DFT results

According to r²SCAN, V dissolved in Ta2N in No. 162 (chemical potentials bounded by the elemental phases or spontaneous vacancy formation, competing compounds not considered) (remark: this method missed its lab check) has an activation energy for Ta-vacancy-mediated diffusion at equilibrium under Ta-rich conditions, referenced to the most stable site of 5.94 eV and a Q (V_Ta mechanism, equilibrium, N-rich, from the most stable site) of 4.39 eV.